Computed values

formula; symmetry; case; method; remark; highest-frequency Γ mode without LO–TO splitting [cm⁻¹]
tetragonal ordered Mg0.5Zn0.5S; P-4m2, no. 115; (001) biaxial strain, ε = +0.75%; PBEsol; without LO-TO splitting; 348
tetragonal LaYLu2O6; P4/mmm, no. 123; -; MACE-MPA-0 (machine-learned potential); without LO-TO splitting; 787
tetragonal Sr6AgIn; I4/mmm, no. 139; -; MACE-MPA-0 (machine-learned potential); without LO-TO splitting; 110
triclinic Pt4PdCo7; P-1, no. 2; -; EAM (force field); without LO-TO splitting; 267
Sr2SnGeP4; I-4; -; MACE-MPA-0 (machine-learned potential); without LO-TO splitting; 367
monoclinic MgSn2Br6; C2/m, no. 12; -; LDA; without LO-TO splitting; 295
cubic Ag3VTe4; P-43m, no. 215; -; PBEsol; without LO-TO splitting; 256
orthorhombic CrRu2MgZn; Pmmn, no. 59; -; PBEsol; without LO-TO splitting; 352